DFT results

The (100) surface of AuNaO₂ (Cmcm) (9.0 Å slab) was studied in r2SCAN+D4, where its valence band maximum below the vacuum level equals 4.76 eV.

The Ni_Cu⁰ defect in Al₄CuNi₃ (Pmmm) (32-atom simulation cell) was studied in r2SCAN+rVV10, where its DOS within ~0.4 eV of E_F equals 0.348 states/eV per atom.

Zr3AlSe (Cmcm) was studied in r2SCAN+SOC, where its E_f equals -0.77 eV atom⁻¹.

Al₄As₇Ga₃InSb (P1) was studied in PET-OMAD-S (machine-learned potential), where its Voigt–Reuss–Hill shear modulus equals 33.12 GPa, its E_VRH equals 84.15 GPa, its largest normal-mode wavenumber at the simulation cell's Brillouin-zone center equals 358.0 1/cm, its InGa₃Al₄As₈–InGa₃Al₄Sb₈ mixing energy (C2 endmembers as reference) equals 12.49 meV per atom, its Poisson's ratio (Voigt–Reuss–Hill average) equals 0.270 and its empirically estimated Vickers hardness equals 5.002 GPa.

TaZn₈ (I4/mmm) was studied in PET-OMat-S (machine-learned potential) (remark: without LO-TO splitting), where its top zone-centre optical mode equals 181 1/cm.

CoNi₃Pt₃ (Imm2) was studied in PBEsol, where its cell parameter a equals 2.649 angstrom, its cell parameter along the b axis equals 3.581 angstrom, its c-axis lattice parameter equals 18.59 angstrom, its crystallographic density D_x equals 15.44 g/cc, its average nearest-neighbour interatomic distance equals 2.495 angstrom and its shortest interatomic distance d_min equals 2.381 angstrom.

The v_Na⁰ defect (site 2 of 3) in Br₆Na₃V (C2) (30-atom supercell, elemental reference states) was studied in PET-OMat-S (machine-learned potential), where its ΔE_f equals 2.93 eV.

Within LDA, Ge₂PV₆ (P31m) is found to have a DOS within ~0.4 eV of E_F of 0.892 states/eV per atom.